Simulation summary

When NH3 adsorbed on Ru(0001) precovered with 1.9 chd per nm² (1.59 nm² cell, chd: 1,3-cyclohexadiene) is calculated with rev-vdW-DF2, the shortest bond from adsorbate N to surface Ru is 2.21 Å and the longest N-H bond length within the adsorbate is 1.03 Å.